Calculations on the reaction SiH2Cl* → SiH2* + Cl* (decomposition of an adsorbed fragment; the group's Cl moves to a surface Si atom that is three or more bonds from its site, and its Si atom bonds to a surface Si atom that is two bonds from its site) at the two atoms of one dimer (Si-SiH2Cl and Si-Cl) on otherwise bare Si(001)-(2×1) strained +1.5% in plane (2.44 nm² supercell) with HSE06-D3(BJ)//r²SCAN+rVV10 (remark: not checked against measurements; a bare dimer is flat rather than buckled in some state; on this stretched face a flat dimer may be lower; the path was followed in a higher electronic state) yield an E<sub>rxn</sub> of -0.61 eV.

With HSE06 on r²SCAN geometries, we obtain for an O atom (bonded to 1 In, 2 Ga and 1 Zn at 1.87 to 2.23 Å) in amorphous phase of InGaZnO<sub>4</sub> (270 K/ps quench) (defect-free, melt-quenched sample 5) (remark: such values missed their lab check; a learned potential made the glass) a C_Q(¹⁷O) of 2.87 MHz.

With r²SCAN, we obtain for interstitial Li at the coherent twin boundary on (111) in InAs [F-43m] (a rotation twin, charge +1) a QTAIM charge of Li at the energetically most favorable site in the fault of 0.88 e, a nearest-neighbour distance of Li at the lowest-energy site in the fault of 2.638 angstrom, a QTAIM charge of Li at a site remote from the fault of 0.88 e and a shortest interatomic distance to Li at a site far from the fault of 2.639 angstrom.

With RPBE on r²SCAN geometries, we obtain for one impact of a neutral 6.8 eV Xe atom on clean (111) surface of platinum (θ<sub>i</sub> = 45° from the normal, impact parameters b<sub>1</sub> = 0.94 Å and b<sub>2</sub> = 1.90 Å (both top-layer Pt), T<sub>s</sub> = 0 K, at F<sub>max</sub> on the projectile) (remark: not checked against measurements; one trajectory, not a mean) a potential energy referenced to the undisturbed surface and a distant projectile of 2.42 eV.

Calculations on 4H-SiC (P63mc) with As on 0.781% of the Si sites (3.8×10²⁰ cm⁻³) (periodic array of neutral dopants, site beside 4 C (quasi-cubic), at the undoped r2SCAN lattice, site symmetry 3m, no spin-orbit coupling) with r²SCAN (remark: not checked against measurements; another form is close in energy, and other methods may prefer it) yield a band velocity renormalization v/v<sub>undoped</sub> at the Fermi surface (corrected for Brillouin-zone folding) of 0.94, a band-unfolding weight on the Fermi surface of 80 %, an As-derived fraction of the band at the Fermi level E<sub>F</sub> of 3.5 % and a replaced-atom character of the undoped band at the Fermi surface of 0.5 %.

With r²SCAN with semicore states, we obtain for an O atom (bonded to 3 In and 1 Zn at 2.03 to 2.23 Å) in a-InZnO (In:Zn = 2:1) (defect-free, melt-quenched sample 2) (remark: such values missed their lab check; a learned potential made the glass) a C_Q(¹⁷O) of 3.01 MHz.

With PBE0-D3(BJ)/SMD//B3LYP-D4, we obtain for the aqueous In–P oxidation reaction between H<sub>2</sub>O<sub>2</sub> and the InCl<sub>2</sub>(H<sub>2</sub>O)–PH<sub>2</sub> molecular cluster model of InP (reactants plus 3 explicit H2O, etchant conc. 1 M, multistep oxidative route) (remark: this method missed its lab check; the change with temperature is unreliable; the metal has fewer neighbors than in many solids, so may react far more easily than its film; the metal may hold too few waters; ωB97M-V's barriers on metals are below measured ones) a decadic logarithm of the Eyring–Polanyi rate per bond in s⁻¹ at 80 °C with etchant at 1 mol dm⁻³ of -4.4.

Calculations on the aqueous half-reaction [Co(SO4)(H2O)5]⁺ + e⁻ ⇌ [Co(SO4)(H2O)5] (ligand, in any protonation state: sulfate) with ωB97M-V/C-PCM//B3LYP-D4 with no outer waters and a literature proton hydration energy (remark: the same calculation in ωB97M-V/SMD missed its lab check) yield an E° vs SHE of 2.61 V.

With binary-encounter-Bethe (BEB) theory on Hartree-Fock orbitals with an ωB97M-V threshold, we obtain for gaseous Mo(NtBu)Br (name: bromo(tert-butylimido)molybdenum) (remark: not checked against measurements; Hartree-Fock's electronic state may differ from DFT's) a Maxwell-averaged electron ionisation rate coefficient ⟨σv⟩ at T<sub>e</sub> = 2 eV of 7e-16 m³/s, a Maxwell-averaged electron ionisation rate coefficient ⟨σv⟩ at T<sub>e</sub> = 3 eV of 5e-15 m³/s, a Maxwell-averaged electron ionisation rate coefficient ⟨σv⟩ at T<sub>e</sub> = 5 eV of 3e-14 m³/s and a Maxwell-averaged electron ionisation rate coefficient ⟨σv⟩ at T<sub>e</sub> = 10 eV of 1.5e-13 m³/s.

With r²SCAN+rVV10//rev-vdW-DF2, we obtain for the reaction Si(CH3)(N(C(CH3)(NCH3))(CH3))* → SiN(C(CH3)(NCH3))(CH3)* + CH3* on Ir(111) (remark: the same calculation in rev-vdW-DF2 missed its lab check) an activation energy from the adsorbed reactant of 1.63 eV.

Calculations on a free-standing (111) film of 5 cation layers cut from cubic (Fm-3m) HfO2 (with 2 H2O taken up on each face per 44 Å² cell) with r²SCAN+rVV10 (remark: this method missed its lab check; the film left that phase as it relaxed, and what it became depends on the search; the bare film was held to its symmetry) yield a ΔE<sub>ads</sub> per H<sub>2</sub>O vs. the bare slab (exothermic if negative) of -1.690 eV.

Calculations on an inhibitor layer of trimethylamine (bound by NMe3 → C3H8N* + ½ H2) on bare Cu(111) (1.48 nm² cell) with RPBE//r²SCAN+rVV10 (remark: r2SCAN+rVV10 missed its lab check on layers' densities and losses; the full layer is unfavourable at 200 °C and 100 Pa; this layer may not form) yield a differential adsorption reaction energy per molecule, 2 → 2.7 molecules/nm² (negative = exothermic) of 1.77 eV and a differential adsorption reaction energy per molecule, 2.7 → 3.4 molecules/nm² (negative = exothermic) of 2.55 eV.

Calculations on wurtzite Al0.75Sc0.25N with O on 6.25% of the anion sites and compensating vacancies on 2.08% of the cation sites ((0001) film at -1% biaxial strain, one quasi-random Al35Sc12N45O3 cell) with r²SCAN+rVV10 yield an ECN of O of 2.8 and a mean O bond length of 1.869 angstrom.

With transition-state theory on HSE06-D3(BJ)//r²SCAN+rVV10, we obtain for the reaction OH* + aniline → NHPh* + H2O (surface group's replacement) on hydroxylated MgO(111), with 13.1 bridging OH per nm² (0.91 nm² cell) (remark: not checked against measurements; a lower path may exist; the product isn't quite the equation's) a log₁₀ of the first-order rate constant for reaction from the adsorbed state, in s⁻¹, at 100 °C of -23.2, a log₁₀ of the first-order rate constant for reaction from the adsorbed state, in s⁻¹, at 200 °C of -15.6, a log₁₀ of the first-order rate constant for reaction from the adsorbed state, in s⁻¹, at 300 °C of -10.7 and a log₁₀ of the first-order rate constant for reaction from the adsorbed state, in s⁻¹, at 400 °C of -7.3.

Calculations on Al_Ti at the 180° (100) domain wall in tetragonal BaTiO<sub>3</sub> (a and b locked to those of SrTiO<sub>3</sub>, defect with q = -1 at (0.5, 0.5, 0.5) (non-polar parent cell, fractional), A<sub>wall</sub> = 65 Å² per defect, flat-wall switching path) with HSE06 on r²SCAN+rVV10 geometries (remark: not checked against measurements; may not be converged with the cell's length) yield a domain-wall propagation barrier in the absence of the defect, at equal wall area of 0.413 eV.

With r²SCAN+rVV10, we obtain for H⁺ bound to O at the 180° (010) domain wall in orthorhombic Pca2_1 HfO<sub>2</sub> (DW type: tetragonal pattern conserved with no polar-layer offset, charge: +1, defect position in nonpolar parent cell: (0.25, 0.75, 0.25), site: 3-fold O, DW area per defect: 53 Å², DW motion: O stays in its cation tetrahedron) (remark: not checked against measurements) a domain-wall propagation barrier in the absence of the defect, at equal wall area of 0.264 eV.

Calculations on a Mn<sub>La</sub> center in A-type La<sub>2</sub>O<sub>3</sub> (total magnetization (μB): 3 for q = +1, 4 for q = 0, metastable minimum for q = +1) with HISS (remark: one charge is never the lowest (negative U); may be a broken-symmetry spin state; such values missed their lab check) yield a vertical emission energy for radiative electron capture at charge state +1 of 3.47 eV and an optical ionization energy (vertical) for electron detrapping from charge 0 of 5.81 eV.

Calculations on Ti substituting for Al at the Σ5 (310)[001] symmetric tilt grain boundary in CsCl-type NiAl (substituting for Al 1.3 Å from the boundary plane, one solute atom per 0.78 nm²) with r²SCAN (remark: not checked against measurements) yield an energy of the segregated solute minus that of the solute on a substitutional site in bulk NiAl of 0.30 eV.

Calculations on solid Hf(C5Me5)(CH6B)3 (CH6B has SMILES [BH3-]C) (molecular crystal, space group P43, 4 formula units per primitive cell, hypothetical packing copied from the Zr analogue) with r²SCAN-D4//rev-vdW-DF2 (remark: the same calculation in rev-vdW-DF2 missed its lab check on differences between like compounds) yield a sublimation energy at 0 K without ZPE of 96.2 kJ mol⁻¹, a ΔH<sub>subl</sub> at 298 K (est., static energy less 2RT) of 91.2 kJ mol⁻¹ and a DFT-D4 dispersion term in the electronic sublimation energy of 66.2 kJ mol⁻¹.

With PBE0-D4//rev-vdW-DF2, we obtain for the sublimation 1/2 Ti2(C6H15NSi)2(NMe2)4(s) → TiC10H27N3Si(g) (C6H15NSi has SMILES CC(C)(C)[Si](C)(C)[N-2]) (P21/c phase, molecular solid, 2 formula units in each primitive cell) (remark: the same calculation in rev-vdW-DF2 missed its lab check on differences between like compounds) a sublimation energy at 0 K without ZPE of 283.3 kJ mol⁻¹ and a heat of sublimation at 298 K of 279.3 kJ mol⁻¹.

With r²SCAN with spin–orbit coupling, we obtain for NiSrGe [Pnma, No. 62] (relaxed using the r2SCAN functional, b the shortest axis and c the longest) a product of bulk resistivity and electron mean free path for current along a, with constant mean free path of 53.7 ×10⁻¹⁶ Ω m², a b-axis ρ₀λ figure of merit in the constant-mean-free-path approximation of 19.0 ×10⁻¹⁶ Ω m², a ρ₀λ product along c (constant mean free path approximation) of 24.1 ×10⁻¹⁶ Ω m² and a resistivity times electron mean free path (same λ for all states, from the directional mean of the conductivity) of 26.6 ×10⁻¹⁶ Ω m².

Calculations on wurtzite AlN with B on 8.33% of the cation sites, with the dopants filling whole columns along c (stress-free, Al44B4N48 cell) with r²SCAN+rVV10 yield an ε<sub>⊥</sub>(0) relative to c at fixed strain of 8.12 and a static dielectric tensor component ε<sub>33</sub> at fixed strain of 9.43.

Calculations on the Va<sub>O</sub>–Si<sub>Hf</sub> pair in ordered Hf<sub>0.5</sub>Zr<sub>0.5</sub>O<sub>2</sub> [Pc, No. 7] (atomically ordered alloy, global-minimum geometry for each charge state q) with HSE (remark: not checked against measurements) yield a ΔE<sub>f</sub> (q = +2, E<sub>F</sub> = E<sub>VBM</sub>) at a hydrostatic volume change ΔV/V<sub>0</sub> = -1.5% of -68 meV, a ΔE<sub>f</sub> (q = +2, E<sub>F</sub> = E<sub>VBM</sub>) at a hydrostatic volume change ΔV/V<sub>0</sub> = +1.5% of 31 meV, a change in defect formation energy at -2% biaxial strain in the (001) plane for charge state +2, with the Fermi level at the VBM of -220 meV, a change in defect formation energy at +2% biaxial strain in the (001) plane for charge state +2, with the Fermi level at the VBM of -66 meV, a ΔE<sub>f</sub> (q = +2, E<sub>F</sub> = E<sub>VBM</sub>) at -1% strain under uniaxial stress along [100] of 24 meV and a ΔE<sub>f</sub> (q = +2, E<sub>F</sub> = E<sub>VBM</sub>) at +1% strain under uniaxial stress along [100] of -51 meV.

With r²SCAN, we obtain for an In atom (bonded to 4 O and 1 H; to 5 O without the defect; 1.84 Å from the defect) at an O vacancy holding one H (charge +1; as H on metal; the missing O was bonded to 3 In and 1 Zn; nearest metals Zn at 1.7 Å, In at 2.2 Å, In at 2.5 Å, In at 2.6 Å and In at 3.4 Å) in amorphous mixed oxide of indium, gallium and zinc in the atomic proportions 3:1:2 (remark: such values missed their lab check, which had only other elements; a learned potential made the glass; includes a lasting rearrangement of the glass) a QCC C_Q for In-115 of 181 MHz and an EFG asymmetry parameter η of 0.78.